DFT results

Within r2SCAN+rVV10//rev-vdW-DF2, the reaction Ti(CH3CH(CH3)O)2* + H* → Ti(CH3CH(CH3)O)* + CH3CH(CH3)OH* on Si/Ti-terminated Ti5Si3(0001) (remark: the same calculation in rev-vdW-DF2 missed its lab check; run without spin, with rev-vdW-DF2's change with spin added; the program warned about an electronic state) is found to have an activation barrier from the separately adsorbed reactants of 3.37 eV.

Within PBEsol on HSE06 geometries, C on O's site next to Sc on Hf's site in HfZrO4 [Pc] (polar orthorhombic phase, Hf and Zr in alternate (001) planes, charge 0, spin 1/2, on the O site with 2 Hf and 1 Zr at a mean 2.11 Å, about C1 symmetry, nucleus: C with 1 O at 1.39 Å, 1 Hf at 2.23 Å, 1 Sc at 2.26 Å and 2 Zr at 2.36 to 2.60 Å, part of the defect and with the most spin) (remark: this charge is never the stable one) is found to have an isotropic ¹³C hyperfine coupling a of 33.8 MHz, an axial ¹³C hyperfine coupling b (A∥ = a + 2b) of 52.7 MHz and a net spin on the atom (in its Voronoi cell) of 0.557 electrons.

Within LDA, a monolayer of SnS-type SnGeTe2 with Ge and Te in the top sublayer and Sn and Te in the bottom sublayer, containing an uncharged 180° domain wall (started on a row with a lower metal, two walls per 6 cells) (remark: not checked against measurements; the wall may be at a saddle, and functionals differ widely) is found to have a wall energy (negative if stripes are preferred) of 14.97 meV/Å and a peak polar displacement between the walls as a share of the uniform layer's of 0.54.

Within r²SCAN, vacancy-mediated Bi diffusion in AlIr [Pm-3m] (on Al's site, paired with a vacancy of Al) (remark: not checked against measurements; the ideal crystal is unstable in this method) is found to have a solute-vacancy binding energy (positive if they attract) of 0.86 eV.

Within rev-vdW-DF2//r2SCAN+rVV10, the reaction HF(g) → HF(surface, split or whole) on rearranged form of fluorinated hexagonal La2O3(0001), with F, after adsorbing 6.7 HF per nm² (1.20 nm² cell) (remark: not checked against measurements; a rebuilt layer, which a real surface needn't reach) is found to have a mean reaction energy (from zero up to this coverage) of -1.52 eV and a mean reaction energy (from 5.0 per nm² up to this coverage) of -1.53 eV.

Within RPBE//rev-vdW-DF2, the dissociation of adsorbed HCOOH into COOH* and H* on Ru(0001) bearing 1.3 1,5-cyclooctadiene per nm² (1.59 nm² cell, cod: 1,5-cyclooctadiene) (remark: any barrier to entering the layer is left out) is found to have an energy of the transition state relative to the gas-phase reactant of 0.48 eV.

Within B3LYP-D4/C-PCM, the fourth transition state in the aqueous cleavage of the Si-O bond of Si-OH at a corner of the cage Si4O6, whose other corners bear H (a cluster model of SiO2) by acid hydrolysis with H3O⁺ (3 further explicit waters, etchant at 1 mol/L, associative path; at this point: Si-O breaks) is found to have a Si-O distance (bond to the leaving group) of 2.481 Å and a magnitude of the imaginary frequency of 99 cm-1.

Ti_5 cluster on the clean GaN(10-10) surface (lowest form found, unreacted with the surface) was studied in r2SCAN+rVV10 (remark: this method missed its lab check; rests on an intact structure that is metastable against reacting with the surface), where its energy per atom relative to the bulk metal equals 0.52 eV, its binding energy per atom against free atoms (positive if bound) equals 4.35 eV and its energy to split into adsorbed clusters of 3 and 2 atoms equals -0.83 eV.